According to rSCAN, SnPbS₂ (R3̄m, #166) (remark: doubtful: it includes the strain energy of another functional's geometry) has a formation energy from the elements of -0.5 eV atom⁻¹.